Computed values

| crystal | space group | theory | G-modulus [GPa] | Young's modulus E [GPa] | Poisson's ratio (μ) | ρ [g/cm3] | hydrostatic bulk modulus [GPa] | A^U |
|---|---|---|---|---|---|---|---|---|
| Rh$_4$AlSi$_3$ | R3, #146 | r²SCAN | 85.0 | 226 | 0.33 | 8.30 | 216 | 0.09 |